First-principles data

Crystal & Method & Remark & Thermochemical threshold energy at 0 K [eV] \\
\hline
gas-phase EI fragmentation pathway SFBr + e⁻ → SF + Br⁺ + 2e⁻ & ωB97M-V//ωB97X-D3(BJ) & not checked against measurements & 13.97 \\
gas-phase dissociative ionization e⁻ + SnCl2(OtBu) → SnCl2 + OtBu⁺ (rearranged) + 2 e⁻ & ωB97M-V//ωB97X-D3(BJ) & not checked against measurements & 7.24 \\